Calculated properties

bismuth (Cmmm) | r²SCAN+rVV10 | bulk modulus: 40 GPa [measured: Bi (R-3m): bulk modulus = 33 GPa (298 K)]
Y₂Pd₃ZnGe₄ (P4̄m2) | DFT-r2SCAN | bulk modulus: 115 GPa
ZrPdPt₄ (Cmcm) | DFT-r2SCAN | bulk modulus: 232 GPa
Li₂ZnGe (P6₃/mmc) | DFT-r2SCAN | bulk modulus: 47 GPa
YSc₂PtAu₂In₃ (Amm2) | DFT-r2SCAN | bulk modulus: 105 GPa
La₂TeO₅ (P2₁/c) | DFT-r2SCAN | bulk modulus: 99 GPa
LaNiCu2 (P-1) | DFT-r2SCAN | bulk modulus: 92 GPa
V₆CrAl (Pm3̄) | DFT-r2SCAN | bulk modulus: 166 GPa